Calculated properties

| Compound | Case | Method | Remark | ETS relative to the separated reactants [eV] | Energy barrier with respect to the adsorbed state [eV] |
|---|---|---|---|---|---|
| SiOCH model surface of methylated a-SiO₂ (2.8 Si-CH₃/nm², 1.4 OH/nm²) | reaction [C2H2O2]H* + RuO4 → [C2H2O2]ORuO2(OH)* at a full inhibitor layer of acetic acid (bound by AcOH + OH* → C2H3O2* + H2O; 0.7 per nm²), 1.45 nm² periodic slab model | ωB97M-V//r2SCAN+rVV10 | not checked against measurements; its electronic state is in doubt; one patch of a glass that a learned potential made; the slab may have a lower form | 0.85 | 1.45 |